1. Si (elemental silicon), C_Si–Hᵢ complex, most stable geometry for each charge state: DFT-HSE06 (+1/0) charge transition level above the VBM at -1.5% hydrostatic volume change 0.221 eV, (+1/0) charge transition level above the VBM at +1.5% hydrostatic volume change 0.229 eV, defect level (+1/0) above E_v with -2% biaxial strain in the (001) plane, in the energetically preferred orientation 0.128 eV, defect level (+1/0) above E_v with +2% biaxial strain in the (001) plane, in the energetically preferred orientation 0.068 eV, (+1/0) charge transition level above the VBM at -1% strain under uniaxial stress along [110], most favorable defect orientation 0.135 eV, (+1/0) charge transition level above the VBM at +1% strain under uniaxial stress along [110], most favorable defect orientation 0.175 eV
2. 4H-carborundum, Cᵢ–Oᵢ complex, most stable geometry for each charge state: DFT-HSE06 (remark: not checked against measurements) (+2/+1) charge transition level above the VBM at -1.5% hydrostatic volume change 1.132 eV, (+2/+1) charge transition level above the VBM at +1.5% hydrostatic volume change 1.109 eV, Fermi level above E_V at which the stable charge state changes between +2 and +1, with -2% biaxial strain in the (001) plane 1.038 eV, Fermi level above E_V at which the stable charge state changes between +2 and +1, with +2% biaxial strain in the (001) plane 1.035 eV, (+2/+1) charge transition level above the VBM at -1% strain under uniaxial stress along [100], most favorable defect orientation 1.037 eV, (+2/+1) charge transition level above the VBM at +1% strain under uniaxial stress along [100], most favorable defect orientation 1.079 eV
3. monoclinic hafnium(IV) oxide, C_O–Ti_Hf complex, most stable geometry for each charge state: DFT-HSE06 (remark: its two charges lie on unlike sites or axes; not checked against measurements) (+4/+2) charge transition level above the VBM at -1.5% hydrostatic volume change 2.254 eV, (+4/+2) charge transition level above the VBM at +1.5% hydrostatic volume change 2.395 eV, Fermi level above E_V at which the stable charge state changes between +4 and +2, with -2% biaxial strain in the (001) plane 2.398 eV, Fermi level above E_V at which the stable charge state changes between +4 and +2, with +2% biaxial strain in the (001) plane 2.379 eV, CTL (+4/+2) referenced to the valence band edge at -1% strain, uniaxial loading along [100] 2.330 eV, CTL (+4/+2) referenced to the valence band edge at +1% strain, uniaxial loading along [100] 2.313 eV
4. AlN (aluminium nitride), As_Al, most stable geometry for each charge state: DFT-HSE06 (remark: not checked against measurements) (+2/0) charge transition level above the VBM at -1.5% hydrostatic volume change 3.344 eV, (+2/0) charge transition level above the VBM at +1.5% hydrostatic volume change 3.217 eV, Fermi level above E_V at which the stable charge state changes between +2 and 0, with -2% biaxial strain in the (001) plane 3.452 eV, Fermi level above E_V at which the stable charge state changes between +2 and 0, with +2% biaxial strain in the (001) plane 3.088 eV, (+2/0) charge transition level above the VBM at -1% strain under uniaxial stress along [100], most favorable defect orientation 3.316 eV, (+2/0) charge transition level above the VBM at +1% strain under uniaxial stress along [100], most favorable defect orientation 3.244 eV
5. low quartz (silicon(IV) oxide), N_O–Fᵢ complex, most stable geometry for each charge state: DFT-HSE06 (remark: the supercell may bias an open shell's anisotropy; not checked against measurements) (+1/0) charge transition level above the VBM at -1.5% hydrostatic volume change 1.685 eV, (+1/0) charge transition level above the VBM at +1.5% hydrostatic volume change 1.661 eV, Fermi level above E_V at which the stable charge state changes between +1 and 0, with -2% biaxial strain in the (001) plane 1.719 eV, Fermi level above E_V at which the stable charge state changes between +1 and 0, with +2% biaxial strain in the (001) plane 1.627 eV, (+1/0) charge transition level above the VBM at -1% strain under uniaxial stress along [100], most favorable defect orientation 1.673 eV, (+1/0) charge transition level above the VBM at +1% strain under uniaxial stress along [100], most favorable defect orientation 1.647 eV